SCAN predicts that TiSnS4 in P2/m, monoclinic (using the ZrSnS4 cell parameters) has a density of states within about 0.2 eV of the Fermi energy of 0.131 states/eV per atom.